Calculated properties

dissociation of adsorbed CH3C(O)CHC(CH2)O to adsorbed CH2C(O)CHC(CH2)O and H on Sc/Si-terminated ScSi(010) (unit cell with c < a < b)
functional: rev-vdW-DF2
remark: this method missed its lab check
reaction barrier measured from the adsorbed reactant: 0.77 eV

Zn at the Σ5 (310)[001] symmetric tilt grain boundary in bcc Mo, substituting for Mo, 3.19 solute atoms per nm²
functional: LAK + Landauer transport
remark: the same calculation in r2SCAN missed its lab check on pure metals' clean boundaries; may not be converged
added area-specific resistance vs. the undoped boundary: 0.274 fΩ m²
resistance–area product (RA): 0.978 fΩ m²
R̄: 53.6 %
conductance per area from the Landauer formula: 0.5487 ×10¹⁵ S/m²

GaN(10-10), with one OH on each top Ga and one H on each top N, after adsorbing 8.1 HF per nm², removal of one surface atom as NH3(g), 0.99 nm² cell
functional: RPBE//r²SCAN+rVV10
remark: not checked against measurements; a rebuilt layer, which a real surface needn't reach; an upper bound
minimum removal energy over the sites sampled, any ligands coming from the surface: 0.95 eV

amorphous In-Ga-Zn oxide (In:Ga:Zn = 5:1:6), O atom (bonded to 3 In and 1 Zn; 3.84 Å from the defect) at interstitial H (charge -1; as a hydroxyl; nearest metals Zn at 2.4 Å, Zn at 2.4 Å, Zn at 2.4 Å, Ga at 2.6 Å and In at 2.7 Å)
functional: HSE06 on r²SCAN geometries
remark: such values missed their lab check; a learned potential made the glass; it may ionize in a larger cell; metals trap two of the electrons, and in HSE06 such forms are almost never as stable as charge +1; includes a lasting rearrangement of the glass; the sign means little, as η is near 1
¹⁷O QCC (C_Q): 2.24 MHz